polar orthorhombic (Pca21) HfO₂ with Al on 6.25% of the cation sites and Nb on 6.25% of the cation sites, lattice-matched to the polar phase's (001) plane under +2% biaxial strain, own minimum-energy orientation, cation disorder from a single Hf₂₈Al₂Nb₂O₆₄ SQS by r²SCAN+rVV10 -> mean Bader charge of Al 2.60 e, mean Bader charge of Hf 2.73 e, mean Bader charge of Nb 2.88 e, mean Bader charge of O -1.37 e